tetragonal ordered VMnFeGe₀.₅Si₀.₅ (space group No. 115); r2SCAN; magnetic moment 0.0 Bohr magnetons per atom